DFT results

Calculations on an O-vacancy–F complex near the SiO2/Si0.75Ge0.25(001) interface (Si0.75Ge0.25 strained to Si) (0.4 angstroms inside the SiO2 (amorphous) from interface 1) with HISS (remark: one site in one model; one charge is only metastable; its depth differs with its charge; the same calculation in HSE06 missed its lab check) yield a transition level above valence band of Si0.75Ge0.25 (0/-1) of 1.26 eV.

Calculations on In on Si's site with added H near the interface of pseudomorphic Si0.75Ge0.25 on Si(001) (in the silicon, 3.4 Å away from interface 1) with r2SCAN (remark: one site in one model; a metastable level in HSE06; the passivant doesn't stay bonded at the defect; the same calculation in HSE06 missed its lab check) yield a transition level above valence band of Si0.75Ge0.25 (-1/-2) of 0.34 eV.